{"formula": "α-cristobalite SiO2(101) with 4.9 single silanols per nm²", "case": "band of the O-H stretch of OH bonded to Si (2 modes per cell) at the reacting site after the step La-O-H* + HfCl4 → La-O-HfCl3* + HCl (earlier: LaCp3 binds at O-H and loses Cp as CpH, then H2O replaces the grafted group's Cp with OH, releasing CpH (twice)), 1.6 nm² cell", "xc": "r2SCAN+rVV10", "remark": "such values missed their lab check in r2SCAN+rVV10; the product may have lower forms", "min. harmonic freq. in the band [cm-1]": 3785, "position of the band's highest-lying mode in the harmonic approximation [cm-1]": 3809}